Calculated properties

| Formula | Symmetry | System | Functional | Remark | CBM depth below vacuum [eV] |
|---|---|---|---|---|---|
| KIrF6 | R-3 | (11-20) surface, ending in F over F, F and KIr, from the bulk band edges | DFT (r2SCAN) | - | 7.01 |
| Cu$_2$NbNdO$_8$Sr$_2$(116) | I4/mcm | outermost layer a half-occupied layer of O, subsurface 2 O, from the bulk band edges | hybrid DFT (HSE06) | 4f levels left out | 3.88 |
| CsH$_3$O$_6$P$_2$(110) | P-1 | outermost layer P, subsurface CsO, from the bulk band edges | DFT (r2SCAN) | - | -0.09 |
| AsSb$_3$Te$_6$(001) | P2$_1$/m | outermost layer Te, subsurface Sb, Te and Sb, from the bulk band edges | r2SCAN+rVV10 | - | 4.48 |
| BaGe$_7$P$_{12}$(10-11) | R-3 | outermost layer Ge, subsurface P, from the bulk band edges | hybrid DFT (HSE06) | - | 3.85 |
| Zr2FePdBi2 | I-42d | (001) surface, ending in Zr2Bi2 over FePd, from the bulk band edges | hybrid DFT (HSE06) | - | 3.05 |
| As$_2$FeInO$_8$(101) | I-4m2 | outermost layer Fe, subsurface 2 O, from the bulk band edges | r2SCAN+U | - | 5.24 |
| orthorhombic BeN$_2$Si(010) | Pna2$_1$ | outermost layer BeN2Si, subsurface BeN2Si, from the bulk band edges | hybrid DFT (HSE06) | - | 1.08 |
| BiLaNi(100) | F-43m | outermost layer LaBi, subsurface Ni, from the bulk band edges | DFT (r2SCAN) | - | 2.78 |
| Cr$_2$F$_{10}$Xe(100) | P-1 | outermost layer F, subsurface XeF, from the bulk band edges | r2SCAN+U+rVV10 | - | 7.04 |
| Cu2Sc2O5 | Pna21 | (110) surface, ending in CuO over half a plane of Sc2O2 and ScO3, from the bulk band edges | DFT (r2SCAN) | - | 3.42 |
| Rb$_2$S$_5$(010) | P2$_1$2$_1$2$_1$ | outermost layer a half-occupied layer of Rb$_2$S$_2$, subsurface S, S, S, RbS, RbS, S, S, S and Rb$_2$S$_2$, from the bulk band edges | hybrid DFT (HSE06) | - | 2.27 |